Simulation summary

At the r²SCAN level, Se substituting for Te in Sc6IrTe2 [P31m] (1 in 12) shows a density of states within about 0.4 eV of the Fermi level of 0.865 states/eV per atom.
At the GGA-PBEsol level, Ti4AgC3 [P63/mmc] shows a density of states within about 0.4 eV of the Fermi level of 0.461 states/eV per atom, a shear modulus (Hill average) of 92.76 GPa, a Young's modulus (Hill average) of 236.5 GPa, an elastic constant C11 of 362.0 GPa, an elastic constant C12 of 116.7 GPa and an elastic constant C13 of 80.91 GPa.
At the MS-PBEl level, neutral Vac_Cu (site 5 of 5) in SrMgCu10 [Pmmm] (24-site supercell) shows a density of states within about 0.4 eV of the Fermi level of 0.330 states/eV per atom.
According to r²SCAN, Fe_Co in SrLaCoH6 [F-43m] (1 out of 8) has a density of states within about 0.4 eV of the Fermi level of 0.110 states/eV per atom, a spin polarisation near the Fermi level of 16.69 %, a net spin moment of the cell of 15 μB and a largest spin moment on one atom of 1.461 μB.
At the r2SCAN+D3(BJ)-ATM level, Pt_V in L10 VIr [P4/mmm] (1 out of 16) shows a density of states within about 0.4 eV of the Fermi level of 0.913 states/eV per atom, a spin polarisation near the Fermi level of 0.40 %, a net spin moment of the cell of 2.967 μB and a largest spin moment on one atom of 1.086 μB.
At the GGA-PBEsol level, V5W4 [I4/mmm] shows a density of states within about 0.4 eV of the Fermi level of 1.012 states/eV per atom.
According to r²SCAN, Ag_Ru in Mo3Ru [Pm-3n] (1 out of 8) has a density of states within about 0.4 eV of the Fermi level of 1.017 states/eV per atom.
According to r²SCAN, neutral Bi_In in Pt9In2Bi [P4/mmm] (24-site supercell) has a density of states within about 0.4 eV of the Fermi level of 0.433 states/eV per atom.
At the SOGGA11 level, Sc2Ir3Rh3B4 [P2/m] shows a density of states within about 0.4 eV of the Fermi level of 0.387 states/eV per atom.
According to MS2, Pd2In3 [P-3m1] has a density of states within about 0.4 eV of the Fermi level of 0.273 states/eV per atom.
At the rMS-RPBEl level, ordered InAs0.5Sb0.5 [P4/nmm] shows a density of states within about 0.4 eV of the Fermi level of 0.379 states/eV per atom.
At the HSE level, a neutral Se vacancy (site 2 of 4) in Pt5SSe4Te5 [P3m1] (45-atom cell) shows a density of states within about 0.4 eV of the Fermi level of 0.236 states/eV per atom.